Calculated properties

Task: estimate the DD-PBE0 on HSE06 geometries result for the Cl_O-Mg_Zr complex in monoclinic ZrO2 (charge -2, spin 1/2, on the O site with 3 Zr at a mean 2.09 Å, about C1 symmetry, nucleus: Zr with 7 O at 2.03 to 2.28 Å, 3.98 Å from the atom with the most spin) (remark: not checked against measurements).
Answer: C_Q(⁹¹Zr) -27.7 MHz

Task: estimate the PBEsol on HSE06 geometries result for the Ga_Hf-La_Zr complex in HfZrO4 [Pc] (polar orthorhombic phase, Hf and Zr in alternate (001) planes, charge -1, spin 1/2, about C1 symmetry, nucleus: Zr with 7 O at 2.05 to 2.30 Å, 2.15 Å from the atom with the most spin) (remark: this charge is never the stable one).
Answer: C_Q(⁹¹Zr) 35.6 MHz and integrated spin magnetization in the atom's Voronoi volume -0.013 electrons